Computed values

| Crystal | Case | Functional | Remark | Result |
|---|---|---|---|---|
| cubic Y₂O₃ | Ca_{Y}-N_{O} associate, charge state +3, C1 symmetry | DFT-r2SCAN | - | mean distance from N to 2 O neighbours (for the defect's N) 1.372 Å; net spin moment 1 μB |
| amorphous In-Ga-Zn oxide (In:Ga:Zn = 1:4:1) | O atom (bonded to 1 In and 2 Ga at 1.88 to 2.17 Å), defect-free, quenched sample 7 | HSE06 on r²SCAN geometries | such values missed their lab check; a learned potential made the glass | quadrupole coupling C_Q of ¹⁷O 5.60 MHz |
| Hf₀.₅Zr₀.₅O₂:Er (Pca2₁, 6.25% cation-site substitution, 1.56% of O sites vacant for charge balance) | (111) thin film, in-plane biaxial strain -2%, one Hf₁₅Zr₁₅Er₂O₆₃ quasirandom supercell, homogeneous ferroelectric switching along the Pbcm path in which O²⁻ penetrates the cation planes | DFT-r2SCAN | the same calculation in r2SCAN+rVV10 missed its lab check; real films switch at far lower fields | intrinsic coercive field from the path's steepest slope (forward) 16.7 MV/cm; intrinsic coercive field from the path's steepest slope (backward) 15.6 MV/cm |
| the reaction Ru(tmm)(CO)3* → Ru(tmm)(CO)2* + CO* on Al-terminated RuAl(100) precovered with 1.9 tmm per nm² | 1.61 nm² cell, tmm: trimethylenemethane | harmonic transition-state theory on RPBE//rev-vdW-DF2 | may be too fast, as any rise to the separated fragments isn't counted; the reactant is unbound in this method, so this means little | log10 of the forward rate constant in s⁻¹ (200 °C) 10.1; log10 of the forward rate constant in s⁻¹ (300 °C) 10.6; log10 of the forward rate constant in s⁻¹ (400 °C) 10.9 |